According to r2SCAN ΔSCF on r2SCAN+rVV10 geometries, a C atom (in C9H24HfN3; bonded to 3 H and C; one of 3 alike) of the adsorbed product of the step Si-H* + Hf(NEtMe)4 → Si-Hf(NEtMe)3* + HNEtMe on Si(100)-(2×1), with one H on each dimer atom (coverage 0.85 per nm²) (remark: not checked against measurements; the product may have lower forms) has a C 1s XPS chemical shift with respect to C bonded to 3 H and one C in gaseous tetrakis(ethylmethylamido)hafnium of -0.01 eV, an initial-state part of the C 1s shift (relative to C bonded to 3 H and C in gaseous Hf(NEtMe)4) of 0.91 eV and a final-state (screening) part of the C 1s shift (relative to C bonded to 3 H and C in gaseous Hf(NEtMe)4) of -0.92 eV.
At the RPBE//rev-vdW-DF2 level, the dissociation of adsorbed CH3O into adsorbed CH3 and O on the Al/Rh-terminated RhAl(110) surface (remark: not checked against measurements) shows a ΔE of reaction with adsorbates at infinite separation of -0.17 eV.